DFT results

In experiments on unstrained SiO2 (quartz, P3121), the refractive index is 1.54 (at 633 nm) and the size of the birefringence is 0.00906 (single crystal, at 632.8 nm). In experiments on unstrained SiO2 (α-quartz, P3121), the electronic permittivity is 2.4.
Task: estimate the r2SCAN+D3(BJ)-ATM result for alpha-quartz SiO2 in P3221 (+1% biaxial strain in the (0001) plane).
Answer: lowest ω_opt(Γ) (< 0 if imaginary) 128.9 cm⁻¹, one-third of the trace of the high-frequency dielectric tensor 2.383, orientationally averaged refractive index in the long-wavelength limit 1.544 and double refraction (ne − no) 0.006

Task: estimate the PET-MAD-S 1.6 (machine-learned potential) result for rhombohedral Pt2Cd3Sn in R3m.
Answer: lowest ω_opt(Γ) (< 0 if imaginary) 42.04 cm⁻¹

Q: What does MACE-MPA-0 (machine-learned potential) give for AlAsO4 in I-4?
A: The lowest ω_opt(Γ) (< 0 if imaginary) is 122.3 cm⁻¹.

Q: What does PBE give for Cd2Zn2S3Se in Pm?
A: The lowest ω_opt(Γ) (< 0 if imaginary) is 34.45 cm⁻¹.

Q: What does PET-OMat-S (machine-learned potential) give for MgZn in Fd-3m?
A: The lowest ω_opt(Γ) (< 0 if imaginary) is 93.64 cm⁻¹.

Task: estimate the PBEsol result for orthorhombic B3PAs2 in Imm2 ((100) in-plane biaxial strain of +1.6%).
Answer: lowest ω_opt(Γ) (< 0 if imaginary) 179.6 cm⁻¹

Task: estimate the PET-OMAD-S (machine-learned potential) result for tetragonal ordered ZrGa1.5Al1.5 in P-4m2.
Answer: lowest ω_opt(Γ) (< 0 if imaginary) 108.4 cm⁻¹

Q: What does PBE give for orthorhombic perovskite NaTaO3 in Pnma (+2% strain applied along the [001] axis) (remark: doubtful)?
A: The lowest ω_opt(Γ) (< 0 if imaginary) is -51.34 cm⁻¹.